Calculated properties

We ran r2SCAN meta-GGA on In2O3:Bi (Ia-3, [Bi] = 4.8×10²⁰ cm⁻³, 1.56% of In sites) (periodic array of neutral dopants, site beside 6 O, at the undoped r2SCAN lattice, a competing form, moved to the site beside 6 O, site symmetry 2) (remark: not checked against measurements) and found that its energy relative to the preferred form with site symmetry -3 is 0.01 eV, its mean Bi nearest-neighbour bond length is 2.313 Å, its minimum nearest-neighbor bond length d_min of Bi is 2.251 Å, its d_max(Bi–NN) is 2.361 Å and its magnitude of the Bi off-centring from the lattice site is 0.03 Å.